Computed values

[DFT-LDA] layered hexagonal (held flat) AlN with Fe on 4.17% of the cation sites, stress-free, one quasi-random Al46Fe2N48 cell (remark: the same calculation in HSE06 missed its lab check): theoretical band-gap energy (counting any defect levels) = 0.00 eV